First-principles data

formula	symmetry	system	functional	V/N [Å^3/atom]
ordered NaLiMg0.5Zn0.5Te2	Cm	under uniaxial strain of +3.6% in the [010] direction	r2SCAN	27.7
ordered PbHf0.6Ti0.4O3	R3m	-	PBEsol	13.4
Mn3CoPtNi7	Pmm2	-	r2SCAN	11.7
PtAuPb2	P-3m1	-	PBEsol	23.4